Calculated properties

Task: estimate the PBEsol+DMFT result for Heusler TiCu₂Al (biaxially strained by -1% in the (110) plane).
Answer: largest local d moment surviving at long times in the paramagnet 0.112 Bohr magnetons, highest instantaneous on-site magnetic moment of the d electrons 1.659 Bohr magnetons and quasiparticle mass enhancement 1.144

Task: estimate the PBEsol+DMFT result for intermetallic Ta₅Rh [P4/mmm, No. 123].
Answer: largest local d moment surviving at long times in the paramagnet 0.000 Bohr magnetons, highest instantaneous on-site magnetic moment of the d electrons 1.258 Bohr magnetons and quasiparticle mass enhancement 1.013